Simulation summary

Crystal & Symmetry & Functional & Result \\
\hline
LaSc$_5$Ru$_4$ & P4/mmm & r²SCAN & imaginary part of the interband dielectric function at 0.5 eV 104; imaginary part of the interband dielectric function at 0.75 eV 43; imaginary part of the interband dielectric function at 1 eV 20; imaginary part of the interband dielectric function at 1.25 eV 12; imaginary part of the interband dielectric function at 1.5 eV 12; imaginary part of the interband dielectric function at 2 eV 13 \\
Ag$_2$MgSnS$_4$ & P$\bar{4}$2m & r²SCAN & electron effective mass m* 0.23 m₀ \\
MnGeO$_4$ & I4$_1$md & HSE & calculated electronic band gap 2.55 eV \\
ReTlLiBr6 & P-31c & r2SCAN+rVV10 & electron effective mass m* 5.20 m₀ \\